| Crystal | Symmetry | Method | Theoretical density [g/cm3] | E_hull (compound itself excluded from the hull) [meV/atom] | E_coh [eV/atom] |
|---|---|---|---|---|---|
| MgBi2PbO8 | P-42_1m | r2SCAN | 8.23 | 29 | 3.92 |